Computed values

At the DFT (r2SCAN) level, a sodium-on-strontium substitution (NaSr) (next to 4 P and 3 Pt) in Sr4Pt3P (Pmm2) (on 1 of 16 sublattice sites) shows a substitution energy E_sub of 1.0 eV.
At the DFT (r2SCAN) level, a gallium-on-platinum substitution (GaPt) (site 3 of 3) in La2Pt4Al3Si (C222) (on 1 of 12 sublattice sites) shows a substitution energy E_sub of 1.6 eV.
At the r²SCAN+rVV10 level, a fluorine-on-oxygen substitution (FO) in Sr2ScRuO6 (R-3) (on 1 of 18 sublattice sites) (remark: not the ground state; doubtful: it includes the strain energy of another functional's geometry) shows a substitution energy E_sub of -1.3 eV.
According to DFT-LDA, a copper-on-platinum substitution (CuPt) (next to 3 Al and 5 Ru) in Ru3Pt4NiAl4 (Cm) (on 1 of 12 sublattice sites) (remark: doubtful: it includes the strain energy of another functional's geometry) has a substitution energy E_sub of 1.3 eV.